Computed values

Calculations on Hf₃ZrO₈ [Pmm2] (uniaxial strain ∥ [001]: +0.5%) with DFT-LDA yield a longest center-to-vertex distance in the Zr coordination polyhedron of 2.341 Å and an average transverse strain of -0.059 %. With DFT (PBEsol), we obtain for Hf3Zr3N4 [Cm] (+2% uniaxial strain along [001]) a longest center-to-vertex distance in the Zr coordination polyhedron of 2.318 Å and an average transverse strain of -0.487 %. Calculations on Zr₃Ge₃N₈ [Imm2] (uniaxial strain ∥ [001]: -1%) with DFT (PBE) yield a longest center-to-vertex distance in the Zr coordination polyhedron of 2.271 Å and an average transverse strain of 0.276 %. With r2SCAN meta-GGA, we obtain for Zr₄AgCu [C2/m] (uniaxial strain ∥ [010]: +2.25%) a longest center-to-vertex distance in the Zr coordination polyhedron of 3.584 Å and an average transverse strain of -0.755 %. Calculations on PZT 50/50 [Pmm2] (under 10 GPa) with r2SCAN meta-GGA yield a longest center-to-vertex distance in the Zr coordination polyhedron of 2.166 Å and a relative change in volume ΔV/V0 of -6.901 %. With PBE+D3(BJ), we obtain for Hf₂ZrTiS₈ [P2/m] (uniaxial strain ∥ [010]: +4.5%) a longest center-to-vertex distance in the Zr coordination polyhedron of 2.571 Å and an average transverse strain of -0.828 %. With DFT (PBE), we obtain for ZrVW [Imma] ((010)-plane biaxial strain: +1.2%) a longest center-to-vertex distance in the Zr coordination polyhedron of 3.284 Å and an out-of-plane strain normal to (010) of -1.431 %. With DFT (PBE), we obtain for HfZrN [Cmmm] ((100)-plane biaxial strain: -2.4%) a longest center-to-vertex distance in the Zr coordination polyhedron of 2.220 Å and an out-of-plane strain normal to (100) of 1.441 %. Calculations on HfZrCl₈ [P2] ((001)-plane biaxial strain: +1%) with PBE+D3(BJ) yield a longest center-to-vertex distance in the Zr coordination polyhedron of 2.681 Å and an out-of-plane strain normal to (001) of -0.363 %. Calculations on HZO [Pmmn] (uniaxial strain ∥ [100]: -0.5%) with DFT-LDA yield a longest center-to-vertex distance in the Zr coordination polyhedron of 2.328 Å and an average transverse strain of 0.168 %. Calculations on ferroelectric orthorhombic zirconia ((001)-plane biaxial strain: -1%) with DFT (PBEsol) yield a longest center-to-vertex distance in the Zr coordination polyhedron of 2.236 Å and an out-of-plane strain normal to (001) of 0.698 %. Calculations on Zr2SiGe [Pmn21] (-1% biaxial strain in the (001) plane) with DFT (PBEsol) yield a longest center-to-vertex distance in the Zr coordination polyhedron of 2.974 Å and an out-of-plane strain normal to (001) of 0.535 %. Calculations on MnP-type zirconium monotelluride (uniaxial strain ∥ [100]: -0.5%) with DFT (PBE) yield a longest center-to-vertex distance in the Zr coordination polyhedron of 3.255 Å and an average transverse strain of 0.212 %. With PBE+D3(BJ), we obtain for BaZrTe6 [Amm2] a longest center-to-vertex distance in the Zr coordination polyhedron of 3.195 Å. Calculations on ZrWS₄ [P2/m] (under 0.5 GPa) with rev-vdW-DF2 yield a longest center-to-vertex distance in the Zr coordination polyhedron of 2.545 Å and a relative change in volume ΔV/V0 of -1.183 %. With DFT (PBEsol), we obtain for ZrNiGe₂ [Pmn2₁] ((010)-plane biaxial strain: -2%) a longest center-to-vertex distance in the Zr coordination polyhedron of 3.206 Å and an out-of-plane strain normal to (010) of 2.306 %. Calculations on zirconium titanate [Pmma] ((001)-plane biaxial strain: -1.5%) with DFT (PBEsol) yield a longest center-to-vertex distance in the Zr coordination polyhedron of 2.198 Å and an out-of-plane strain normal to (001) of 2.061 %. Calculations on ZrTi₂GeO₈ [P2] (uniaxial strain ∥ [010]: +1.5%) with DFT (PBE) yield a longest center-to-vertex distance in the Zr coordination polyhedron of 2.130 Å and an average transverse strain of -0.579 %. Calculations on ZrTi₃O₈ [C222] with DFT (PBE) yield a longest center-to-vertex distance in the Zr coordination polyhedron of 2.126 Å. Calculations on Zr₂VRu₃Si₃ [Amm2] (uniaxial strain ∥ [100]: -3%) with DFT (PBEsol) yield a longest center-to-vertex distance in the Zr coordination polyhedron of 2.968 Å and an average transverse strain of 1.074 %. With DFT (PBEsol), we obtain for ZrTi₃Si₃Ge [Pm] ((001)-plane biaxial strain: -3%) a longest center-to-vertex distance in the Zr coordination polyhedron of 2.917 Å and an out-of-plane strain normal to (001) of 3.045 %. Calculations on Pb2ZrSnO6 [Pmm2] (-1.5% uniaxial strain along [100]) with r2SCAN meta-GGA yield a longest center-to-vertex distance in the Zr coordination polyhedron of 2.184 Å and an average transverse strain of 0.416 %. Calculations on HfZr2N3 [P21/m] (+1.5% uniaxial strain along [100]) with DFT (PBE) yield a longest center-to-vertex distance in the Zr coordination polyhedron of 2.339 Å and an average transverse strain of -0.389 %. Calculations on BaPbZr₂O₆ [Cm] ((100)-plane biaxial strain: -0.75%) with DFT (PBEsol) yield a longest center-to-vertex distance in the Zr coordination polyhedron of 2.155 Å and an out-of-plane strain normal to (100) of 0.652 %.